DFT results

We ran harmonic transition-state theory on r2SCAN+rVV10//rev-vdW-DF2 on the reaction HCOOH* → COOH* + H* on Ru(0001) precovered with 5.9 Cl per nm² (1.02 nm² cell) (remark: the same calculation in rev-vdW-DF2 missed its lab check on clean surfaces' barriers) and found that its base-10 logarithm of the forward reaction rate constant in s⁻¹ at 200 °C is 4.8, its base-10 logarithm of the forward reaction rate constant in s⁻¹ at 300 °C is 6.1, its base-10 logarithm of the forward reaction rate constant in s⁻¹ at 400 °C is 7.0 and its base-10 logarithm of the per-site reverse rate constant in s⁻¹ at 300 °C and unit coverages is 3.0.
We ran harmonic transition-state theory on rev-vdW-DF2 on the dissociation step MoP(PF3)2(ad) → MoP(PF3)(ad) + PF3(ad) on β-Mo2N(001) with mixed Mo/N termination (remark: this method missed its lab check on barriers; the barrier may be too low, as DFT didn't follow the whole path) and found that its base-10 logarithm of the forward reaction rate constant in s⁻¹ at 200 °C is 0.7, its base-10 logarithm of the forward reaction rate constant in s⁻¹ at 300 °C is 2.9, its base-10 logarithm of the forward reaction rate constant in s⁻¹ at 400 °C is 4.5 and its base-10 logarithm of the per-site reverse rate constant in s⁻¹ at 300 °C and unit coverages is 2.4.
We ran harmonic transition-state theory on optB88-vdW//rev-vdW-DF2 on CH3C(O)CHC(CH2)O* → CH3CCHC(CH2)O* + O* on the Al-terminated NiAl(100) surface (remark: the same calculation in rev-vdW-DF2 missed its lab check on barriers) and found that its base-10 logarithm of the forward reaction rate constant in s⁻¹ at 200 °C is 9.0, its base-10 logarithm of the forward reaction rate constant in s⁻¹ at 300 °C is 9.8, its base-10 logarithm of the forward reaction rate constant in s⁻¹ at 400 °C is 10.3 and its base-10 logarithm of the per-site reverse rate constant in s⁻¹ at 300 °C and unit coverages is 4.8.
When the reaction Pt(CH3)3(Cp)* → Pt(CH3)2(Cp)* + CH3* on Si-terminated PtSi(011) (axes b < a < c) precovered with 15.8 Si per nm² (supercell area of 1.58 nm²) is calculated with harmonic transition-state theory on rev-vdW-DF2 (remark: this method missed its lab check on clean surfaces' barriers; the surface itself rearranges; the search may have missed a lower arrangement of the layer; may be too fast, as any rise to the separated fragments isn't counted), the base-10 logarithm of the forward reaction rate constant in s⁻¹ at 200 °C is 4.7, the base-10 logarithm of the forward reaction rate constant in s⁻¹ at 300 °C is 6.2, the base-10 logarithm of the forward reaction rate constant in s⁻¹ at 400 °C is 7.2 and the log₁₀ of the surface reaction probability per collision from the gas phase at 300 °C is -6.7.
When (CH3)3CNH2* → CH3C(CH2)(CH3)NH2* + H* on Mo(110) already carrying 10.7 × 10¹⁴ O adatoms/cm² (supercell area of 1.12 nm²) is calculated with harmonic transition-state theory on optB88-vdW//rev-vdW-DF2 (remark: the same calculation in rev-vdW-DF2 missed its lab check on clean surfaces' barriers; the layer has a lower arrangement that the search missed; the layer rearranges into a higher form than its reference, and a lower one may exist; may be too fast, as any rise to the separated fragments isn't counted), the base-10 logarithm of the forward reaction rate constant in s⁻¹ at 200 °C is 1.8, the base-10 logarithm of the forward reaction rate constant in s⁻¹ at 300 °C is 3.6 and the base-10 logarithm of the forward reaction rate constant in s⁻¹ at 400 °C is 4.9.
When the step in which adsorbed HfF4 and adsorbed H react to give adsorbed HfF3 and adsorbed HF on Hf/N-terminated HfN(100) is calculated with harmonic transition-state theory on rev-vdW-DF2 (remark: this method missed its lab check on barriers; a lower path, on which other bonds change too, may exist; freeing the products takes more than this barrier; a lower minimum lies just before the saddle; only an estimate, as no saddle converged; a reactant or product has no intact minimum), the lg(kf/s⁻¹) at 200 °C, site-normalised, unit coverages is -15.3, the lg(kf/s⁻¹) at 300 °C, site-normalised, unit coverages is -10.2 and the lg(kf/s⁻¹) at 400 °C, site-normalised, unit coverages is -6.6.
When the elementary step Ir(cod)(ads) → Ir(cyclo[CCH2CH2CHCHCH2CH2CH])(ads) + H(ads) on Ir(100) (cod: 1,5-cyclooctadiene) is calculated with harmonic transition-state theory on rev-vdW-DF2 (remark: this method missed its lab check on barriers), the base-10 logarithm of the forward reaction rate constant in s⁻¹ at 200 °C is 8.3, the base-10 logarithm of the forward reaction rate constant in s⁻¹ at 300 °C is 9.1, the base-10 logarithm of the forward reaction rate constant in s⁻¹ at 400 °C is 9.6 and the base-10 logarithm of the per-site reverse rate constant in s⁻¹ at 300 °C and unit coverages is 6.1.
We ran harmonic transition-state theory on optB88-vdW//rev-vdW-DF2 on the reaction Ti(CH3)2Cp2* → Ti(CH3)Cp2* + CH3* on N/Ti-terminated TiN(100) (remark: the same calculation in rev-vdW-DF2 missed its lab check on barriers; the barrier may be too low, as DFT didn't follow the whole path) and found that its base-10 logarithm of the forward reaction rate constant in s⁻¹ at 200 °C is 9.1, its base-10 logarithm of the forward reaction rate constant in s⁻¹ at 300 °C is 9.7, its base-10 logarithm of the forward reaction rate constant in s⁻¹ at 400 °C is 10.2, its base-10 logarithm of the per-site reverse rate constant in s⁻¹ at 300 °C and unit coverages is 4.7 and its log₁₀ of the surface reaction probability per collision from the gas phase at 300 °C is 0.0.
When the reaction Ni(CH3CH(CH3)NCHCHNC(CH3)CH3)* → Ni* + CH3CH(CH3)NCHCHNC(CH3)CH3* on Ni/Si-terminated NiSi(010) (axes b < a < c) is calculated with harmonic transition-state theory on r2SCAN+rVV10//rev-vdW-DF2 (remark: the same calculation in rev-vdW-DF2 missed its lab check on barriers; only an estimate, as no saddle converged), the base-10 logarithm of the forward reaction rate constant in s⁻¹ at 200 °C is -0.3, the base-10 logarithm of the forward reaction rate constant in s⁻¹ at 300 °C is 2.1, the base-10 logarithm of the forward reaction rate constant in s⁻¹ at 400 °C is 3.7 and the base-10 logarithm of the per-site reverse rate constant in s⁻¹ at 300 °C and unit coverages is 0.0.
We ran harmonic transition-state theory on optB88-vdW//rev-vdW-DF2 on the surface reaction CH2C* + O* ⟶ CHC* + OH* on the Rh(100) slab (remark: the same calculation in rev-vdW-DF2 missed its lab check on barriers) and found that its lg(kf/s⁻¹) at 200 °C, site-normalised, unit coverages is 4.0, its lg(kf/s⁻¹) at 300 °C, site-normalised, unit coverages is 5.5, its lg(kf/s⁻¹) at 400 °C, site-normalised, unit coverages is 6.6 and its base-10 logarithm of the per-site reverse rate constant in s⁻¹ at 300 °C and unit coverages is 4.1.
We ran harmonic transition-state theory on optB88-vdW//rev-vdW-DF2 on cleavage of the ring–SiCl bond in cyclo[CH(SiCl)CHCHCHCH]*, giving (Cp)* and SiCl*, on the (010) face of ScSi terminated by Sc/Si (axes c < a < b) (remark: the same calculation in rev-vdW-DF2 missed its lab check on barriers; the path may rise further; only an estimate, as no saddle converged) and found that its base-10 logarithm of the forward reaction rate constant in s⁻¹ at 200 °C is 10.7, its base-10 logarithm of the forward reaction rate constant in s⁻¹ at 300 °C is 10.9 and its base-10 logarithm of the forward reaction rate constant in s⁻¹ at 400 °C is 10.9.
We ran harmonic transition-state theory on optB88-vdW//rev-vdW-DF2 on the dissociation of adsorbed Co(CH2CHCH2)(CO)3 into adsorbed Co(CH2CHCH2)(CO)2 and CO on the Co/Si-terminated CoSi(100) surface bearing 5.1 CH3 per nm² (supercell area of 1.56 nm²) (remark: the same calculation in rev-vdW-DF2 missed its lab check on clean surfaces' barriers; may be too fast, as any rise to the separated fragments isn't counted) and found that its base-10 logarithm of the forward reaction rate constant in s⁻¹ at 200 °C is 9.3, its base-10 logarithm of the forward reaction rate constant in s⁻¹ at 300 °C is 10.0, its base-10 logarithm of the forward reaction rate constant in s⁻¹ at 400 °C is 10.5 and its log10 of the reactive uptake coefficient at 300 °C, excluding site blocking by the layer is 0.0.